Calculated properties

N$_4$W$_2$Zr (space group Cc, #9) by r2SCAN meta-GGA → α$_V$/3 at 300 K (r2SCAN, full QHA) 3.7 10⁻⁶/K, fraction of the positive contribution to thermal expansion canceled by modes with negative Grüneisen parameters at 300 K (r2SCAN) 0.00 %, ratio of lattice thermal conductivity to coefficient of linear thermal expansion at 300 K (r2SCAN) 7.18 MW/m
ordered Zr$_{0.5}$Ti$_{0.5}$Fe$_2$ (space group F-43m, #216) by r2SCAN meta-GGA → max. atomic moment 2.51 μB, magnetisation μ$_{0M}$ 0.95 T, absolute value of the spin polarization at E$_F$ 8 %